{"formula": "ClF3/AlN(10-10) adsorption system with a bare substrate", "case": "coverage 1.08 per nm², reacted: split into Cl (on N) and 3 × F (on Al), 3 Cl-F bonds opened", "xc": "r2SCAN+rVV10", "Bader net charge of the original adsorbate [e]": -2.75, "ΔE_vac on adsorption [eV]": 1.68, "absolute Hirshfeld spin moment of the adsorbate [Bohr magnetons]": 0.02}